r2SCAN gives hexagonal Sc2(SO3)3 in P63/m, no. 176 a r2SCAN gap without SOC of 3.84 eV.
r²SCAN shifted to the HSE06 gap gives tetragonal ordered BaHf0.5Ti0.5N2 in P4mm, no. 99 a calculated blueshift of the absorption onset from the bandgap of 0.02 eV, an optical absorption edge at 10 μm⁻¹ (direct transitions only) of 2.91 eV, an α_dir(589 nm) of 4.8 per μm and a theoretical maximum power conversion efficiency of a 0.5 μm thick solar cell from direct absorption of 22.6 %.
r²SCAN+SOC predicts that monoclinic C15H20O2 in Cc, no. 9 has a r2SCAN gap with SOC of 3.91 eV.
r2SCAN predicts that orthorhombic BaAu2Ga in Pmmn, no. 59 has a main component Vzz of the EFG tensor at Ba of -7.56 ×10²¹ V/m², an asymmetry parameter of the electric field gradient at Ba of 0.04, a magnitude of the Ba quadrupole coupling constant of 43.1 MHz, a highest Ba NQR frequency of 21.6 MHz, a main component Vzz of the EFG tensor at Ga of -1.76 ×10²¹ V/m² and an asymmetry parameter of the electric field gradient at Ga of 0.96.
r2SCAN gives trigonal AgPdTeO6 in P-31c, no. 163 a theoretical density of 6.60 g/cm³.
r²SCAN+rVV10 gives rhombohedral BaPb2As2 in R-3m, no. 166 a main component Vzz of the EFG tensor at As of -6.50 ×10²¹ V/m², an asymmetry parameter of the electric field gradient at As of 0.00, a magnitude of the As quadrupole coupling constant of 48.9 MHz and a highest As NQR frequency of 24.4 MHz.
r2SCAN gives rhombohedral Sc4Pt2CuAu in R-3m, no. 166 an absorptive part of the interband relative permittivity at 3 eV of 4.2 and an absorptive part of the interband relative permittivity at 5 eV of 12.
r2SCAN gives orthorhombic CaCuSn4 in Cmcm, no. 63 a volume of 25.1 Å^3/atom.
r2SCAN predicts that Sr4PtZn3 in Pmm2 has a Sr 4d projected DOS at the Fermi level (states/eV per Sr atom) of 0.75, a Pt 5d projected DOS at the Fermi level (states/eV per Pt atom) of 0.14 and a Zn 3d projected DOS at the Fermi level (states/eV per Zn atom) of 0.006.
r2SCAN gives monoclinic CaLa3Rh2 in C2/m, no. 12 a volume of 31.9 Å^3/atom.
HSE06 gives orthorhombic CaYMn2O6 in Pmn21, no. 31 a calculated band gap in one spin channel of 4.65 eV.
r2SCAN predicts that monoclinic Mg17CuZn11 in Cm, no. 8 has a mean atoms-in-molecules (AIM) charge on Mg of 1.41 e, a mean atoms-in-molecules (AIM) charge on Cu of -2.55 e and a mean atoms-in-molecules (AIM) charge on Zn of -1.94 e.
r2SCAN predicts that orthorhombic Ti6Ta2Nb in Ibam, no. 72 has a Fermi-level DOS including spin-orbit effects of 0.97 per eV per atom and an E_coh with spin-orbit coupling of 5.39 eV atom⁻¹.
r2SCAN predicts that orthorhombic ScB2C in Pbam, no. 55 has an absorptive part of the interband relative permittivity at 3 eV of 7.5 and an absorptive part of the interband relative permittivity at 5 eV of 7.4.
r2SCAN gives monoclinic MgCo3P2 in C2/m, no. 12 a mean ε2 over 800–2500 nm (interband only, no Drude term) of 35.
r2SCAN gives Hf3Rh2IrGa3 in P-62m a per-atom electron population of the occupied Hf(5d) states of 2.9, a mean energy of the filled hafnium 5d states measured from the Fermi level of -2.70 eV, a per-atom electron population of the occupied Rh(4d) states of 8.2, a mean energy of the filled rhodium 4d states measured from the Fermi level of -3.06 eV, a per-atom electron population of the occupied Ir(5d) states of 7.9 and a mean energy of the filled iridium 5d states measured from the Fermi level of -3.18 eV.
r2SCAN gives monoclinic HfAg9 in C2/m, no. 12 a width of the hyperbolic region of 0.00 eV and a mean ε2 over 800–2500 nm (interband only, no Drude term) of 41.
r2SCAN gives Mg3PtGa3Si2 in P-62m a volume-specific absorption cross-section σ_abs/V of a small sphere in H₂O (400–700 nm) of 8.5 μm²/μm³ and a volume-specific absorption cross-section σ_abs/V of a small sphere in H₂O (700–1350 nm) of 3.3 μm²/μm³.
r²SCAN+rVV10 predicts that monoclinic Pb5SnSe6 in C2/m, no. 12 has a volume of 28.6 Å^3/atom.
r2SCAN gives G-phase Sc6Ni7Al16 a main component Vzz of the EFG tensor at Sc of 3.80 ×10²¹ V/m², an asymmetry parameter of the electric field gradient at Sc of 0.00, a magnitude of the Sc quadrupole coupling constant of 20.2 MHz and a highest Sc NQR frequency of 4.34 MHz.
r2SCAN gives tetragonal cerium disilicide in I41/amd, no. 141 a mean atoms-in-molecules (AIM) charge on Ce of 1.39 e and a mean atoms-in-molecules (AIM) charge on Si of -0.69 e.
r2SCAN predicts that monoclinic HfZrTiNiPd3As4 in Pm, no. 6 has a per-atom electron population of the occupied Hf(5d) states of 3.1, a mean energy of the filled hafnium 5d states measured from the Fermi level of -3.20 eV, a per-atom electron population of the occupied Zr(4d) states of 3.0, a mean energy of the filled zirconium 4d states measured from the Fermi level of -2.96 eV, a per-atom electron population of the occupied Ti(3d) states of 2.9 and a mean energy of the filled titanium 3d states measured from the Fermi level of -2.27 eV.
r2SCAN predicts that orthorhombic Cr2FeB2 in Immm, no. 71 has a plasma frequency ωp of 2.90 eV, a r.m.s. Fermi speed of 2.69 ×10⁵ m/s, a ρ0 × λ of 16.6 ×10⁻¹⁶ Ω m², a minimum plasma frequency of 2.59 eV, a maximum plasma frequency of 3.12 eV and a resistivity–mean free path product along the best axis of 13.1 ×10⁻¹⁶ Ω m².
r2SCAN gives monoclinic Mg8Pd2Pt in C2/m, no. 12 a mean atoms-in-molecules (AIM) charge on Mg of 1.46 e, a mean atoms-in-molecules (AIM) charge on Pd of -3.70 e and a mean atoms-in-molecules (AIM) charge on Pt of -4.30 e.